Calculated properties

Within DD-PBE0 on HSE06 geometries, As on Si's site next to a vacancy of C in 4H-SiC (P63mc) (4H polytype, charge +2, spin 1/2, on the hexagonal site of C and the hexagonal site of Si, about C3v symmetry, nucleus: C with 4 Si at 1.88 to 1.89 Å, 4.78 Å from the atom with the most spin, mean of 3 alike) is found to have a ¹³C Fermi contact term a of 5.97 MHz, an axial component b of the carbon-13 hyperfine tensor (A∥ = a + 2b) of 1.16 MHz and a spin density integrated over the atom's Voronoi cell of 0.011 electrons.
Within r2SCAN on HSE06 geometries, N on C's site next to interstitial H in C (Fd-3m) (charge +1, spin 1/2, about C3v symmetry, nucleus: C with 4 C at 1.51 to 1.55 Å, 4.3 Å from the atom with the most spin, mean of 3 alike) (remark: in a test radical the isotropic part was over 25% off the all-electron value) is found to have a ¹³C Fermi contact term a of 5.59 MHz and an axial component b of the carbon-13 hyperfine tensor (A∥ = a + 2b) of 0.81 MHz.